According to r2SCAN, an H on metal at an O vacancy holding one H (charge -1; with two electrons trapped on metals) in non-crystalline InGaZnO4 (remark: such values missed their lab check, which had only other elements; a learned potential made the glass; some sites may ionize in a larger cell; some sites aren't minima in HSE06; some sites include a lasting rearrangement of the glass; most sites are probably less stable than at charge +1) has a mean abs(C_Q) for ²H over 47 sites of 0.066 MHz, a magnitude of the ²H NQCC C_Q, lowest of 47 sites of 0.028 MHz, a largest absolute ²H quadrupole coupling constant C_Q among 47 sites of 0.102 MHz, a 1σ scatter of absolute ²H C_Q values over 47 sites of 0.015 MHz, a size of the quadrupole coupling C_Q of ²H (mean over the 5 sites where it's bonded to 1 Ga) of 0.076 MHz and a size of the quadrupole coupling C_Q of ²H (mean over the 10 sites where it's bonded to 1 Ga and 1 Zn) of 0.071 MHz. At the r2SCAN+rVV10 level, the reaction MeSO3H → O3SMe* + H* (by O-H scission; MeSO3H = methanesulfonic acid) on clean (110) surface of tungsten (A = 1.13 nm² per cell) (remark: not checked against measurements) shows a reaction energy from the separated reactants to the adsorbed products, with the surface annealed of -3.18 eV.